compound; symmetry; system; method; result; experimental value
Al₂GaInO₆; R3; -; PBE; "unit-cell edge length a 5.069 angstrom; c lattice constant 13.49 angstrom; density 5.549 g cm⁻³; average nearest-neighbour interatomic distance 1.926 angstrom; average nearest-neighbor distance around Al (CN = 6) 1.955 angstrom"; -
α-quartz silicon dioxide; P3₁21; (0001) facet, 5.5 Å film; RPBE; ionization energy 8.2 eV; SiO2 (amorphous): ionisation energy 9.4 eV